First-principles data

1. CdHg2S2Te2Zn [Cm, no. 8]: DFT (r2SCAN) formation enthalpy -0.41 eV atom⁻¹